Calculated properties

We ran r2SCAN+rVV10 on CsCuMgTe3 (130) (space group Cmcm) (remark: perhaps lowered by a distortion) and found that its surface energy per unit area is 0.30 J m⁻².
When the (12-35) surface of SbPo2Te2 (space group R-3m) is calculated with r2SCAN+rVV10, the surface energy per unit area is 0.28 J m⁻².